- Mg2PbZnTe4 (space group Pm), on the lattice of Mg2HgZnTe4: HSE06 computed band gap Eg 0.93 eV
- Hf2TiSe3Te3 (space group #156): HSE06+D3(BJ) computed band gap Eg 0.00 eV